DFT results

GeO5Ru2 [C2/c] / r²SCAN / total magnetic moment per atom 0.00 μ_B/atom
C2CuF12Fe2GeO4 [C2/m] / r2SCAN+rVV10 (remark: the magnetic order is undecided) / largest atomic magnetic moment 3.98 Bohr magnetons / spontaneous magnetization 0.04 T / energy of the lowest non-ferromagnetic order relative to the ferromagnetic state -74 meV per magnetic atom
Sr2Fe3RuSi4 [P4/nmm] / r²SCAN / E_f -0.37 eV per atom
Mg3Ta2N4 [P63/mmc] / r²SCAN / E_f -1.08 eV per atom
Fe12O30PV5 [C2] / r2SCAN+U / shear modulus μ 32 GPa / elastic modulus (E) 90 GPa
Co2Pd2Zn3 [I4/mmm] / r²SCAN / density 9.60 g cm⁻³ / energy relative to the most stable decomposition products 36 meV/atom / E_coh per atom 3.48 eV per atom / electronic density of states at the Fermi level N(E_F) 0.40 per eV per atom
O12SrTi4V3 [C2/m] / r2SCAN+U / magnetization allowing for noncollinear spins 0.02 T / net magnetization per magnetic atom after relaxation of the spin directions 0.12 Bohr magnetons
PaIr3B2 [P6/mmm] / GGA-PBEsol / E_f -0.65 eV per atom
Co2Ge5Mn3 [P21/m] / r²SCAN / E_f -0.10 eV per atom
GaNO6Zn2 [Pbca] / r2SCAN+rVV10 / E_f -1.29 eV per atom
MnTe2Ti [P4/mmm] / r2SCAN+rVV10 / V/N 26.5 Å^3/atom
Ni3SiO5 [P21/m] / r2SCAN+U / largest atomic magnetic moment 1.72 Bohr magnetons / spontaneous magnetization 0.13 T / energy of the lowest non-ferromagnetic order relative to the ferromagnetic state -41 meV per magnetic atom
NiPd2Zn [I4/mmm] / r²SCAN / E_f -0.28 eV per atom
Al13In6Mn3O36Sc2 [Cm] / r²SCAN / density 5.04 g cm⁻³ / energy relative to the most stable decomposition products 88 meV/atom / E_coh per atom 5.77 eV per atom
FeLi2O3 [P21/c], double counting: following, bands: pbesol, kelvin: 600 / PBEsol+DMFT at 600 K, paramagnetic / PM-phase electronic gap within DMFT 0.6 eV / largest screened local moment along one axis from paramagnetic DMFT 3.81 Bohr magnetons / largest equal-time local moment ⟨m_z²⟩^(1/2) from dynamical mean-field theory (DMFT) 3.94 Bohr magnetons
AlGeZr6 [Cm] / r²SCAN / energy relative to the most stable decomposition products 39 meV/atom